ordered Ta0.5Nb0.5Ru in P4/mmm was studied in PET-OMAD-S (machine-learned potential), where its polycrystalline shear modulus in the Voigt-Reuss-Hill approximation equals 75.81 GPa, its modulus of elasticity (Hill average) equals 205.4 GPa, its c11 equals 376.3 GPa, its c12 equals 146.9 GPa, its c13 equals 189.0 GPa and its c33 equals 325.1 GPa.